Calculated properties

Within HSE, Br<sub>6</sub>GaSb (R-3) (remark: doubtful: it includes the strain energy of another functional's geometry) is found to have a heat of formation of -0.69 eV/atom.